DFT results

r2SCAN+D4 predicts that Sb2TeSe2 (space group R-3m, rhombohedral) (orbitals: Sb Se Te) has a proportion of tellurium p states at the bottom of the conduction band of a free-standing single layer of 0.00 %.